{"compound": "Ga4AlAs2N3", "space_group": "P1", "method": "DFT (LDA)", "energy of mixing ΔE_mix (reference states: Ga4AlN5 and Ga4AlAs5, both in space group I-4) [meV atom⁻¹]": 193.8}